First-principles data

crystal; space group; functional; calculated lowest direct band-gap energy E_dir [eV]
strontium magnesium tin nitride (SrMg3SnN4); Cm; DFT-HSE06; 2.075
magnesium indium cadmium chloride (MgIn2CdCl6); R3; DFT-PBEsol; 2.995